First-principles data

| crystal | symmetry | system | functional | remark | result |
|---|---|---|---|---|---|
| baddeleyite (ZrO2) | - | Ge on the Zr site | HSE | - | r_min(Ge–O), charge state q = +2 1.84 Å; Ge displacement from the ideal lattice site, charge state +2 0.46 Å; r_min(Ge–O), charge state q = 0 1.86 Å; Ge displacement from the ideal lattice site, charge state 0 0.21 Å; r_min(Ge–O), charge state q = -2 1.94 Å; Ge displacement from the ideal lattice site, charge state -2 0.30 Å |
| MgO | Fm-3m | Ge on Mg's site | r²SCAN | - | r_min(Ge–O), charge state q = +2 1.94 Å; Ge displacement from the ideal lattice site, charge state +2 0.00 Å |
| wurtzite BeO | P63mc | Ge on Be's site | r²SCAN | - | r_min(Ge–O), charge state q = -4 1.99 Å; Ge displacement from the ideal lattice site, charge state -4 0.42 Å |
| tetragonal perovskite BaTiO3 | - | Ge on the Ti site | HSE | the perfect host is probably unstable at 0 K; this charge state isn't settled | r_min(Ge–O), charge state q = +2 1.76 Å; Ge displacement from the ideal lattice site, charge state +2 0.44 Å; r_min(Ge–O), charge state q = +1 1.81 Å; Ge displacement from the ideal lattice site, charge state +1 0.23 Å; r_min(Ge–O), charge state q = 0 1.84 Å; Ge displacement from the ideal lattice site, charge state 0 0.03 Å |
| ferroelectric LiTaO3 | R3c | Ge on Ta's site | HSE | this charge state isn't settled | r_min(Ge–O), charge state q = +3 1.72 Å; Ge displacement from the ideal lattice site, charge state +3 0.69 Å; r_min(Ge–O), charge state q = -1 1.87 Å; Ge displacement from the ideal lattice site, charge state -1 0.02 Å; r_min(Ge–O), charge state q = -3 2.09 Å; Ge displacement from the ideal lattice site, charge state -3 0.08 Å |
| rhombohedral ZnInGaO4 | R3m | Ge on the Ga site | DD-RSH-CAM | - | r_min(Ge–O), charge state q = +1 1.82 Å; Ge displacement from the ideal lattice site, charge state +1 0.00 Å |
| YAG (Y3Al5O12) | Ia-3d | Ge on the Y site | r²SCAN | - | r_min(Ge–O), charge state q = +1 1.96 Å; Ge displacement from the ideal lattice site, charge state +1 0.56 Å |